First-principles data

Calculations on Ag substituting for Cu at the Σ5 (310)[001] symmetric tilt grain boundary in fcc Cu (one Ag atom per 0.20 nm² of boundary, pulled along its normal at 0 K with the lateral lattice held, 40-site bicrystal 3.6 Å across at its narrowest with boundaries 12 Å apart, strain counted from the clean bicrystal's length) with r²SCAN yield a most-stretched Cu–Cu bond length at 0% strain of 2.48 Å and a largest void radius at 0% strain (measured to the nearest nucleus) of 2.0 Å.